DFT results

a-SiO₂ with a surface OH coverage of 4.1 per nm², MoO2Cl2 adsorbed on a full inhibitor layer of butanoic acid (bound by nPrCOOH + OH* → C4H7O2* + H2O; 3.4 per nm²), slab cell with a surface area of 1.45 nm² by transition-state theory on optB88-vdW//r2SCAN+rVV10 (remark: not checked against measurements; one patch of a glass that a learned potential made; the slab has a lower form; with estimated vibrations) → k_B T² d ln k_des/dT for molecular desorption at 400 °C 0.88 eV, log10 of the molecular desorption rate constant in s⁻¹ at 250 °C 9.5, log10 of the molecular desorption rate constant in s⁻¹ at 400 °C 11.4, log10 of the molecular desorption rate constant in s⁻¹ at 550 °C 12.6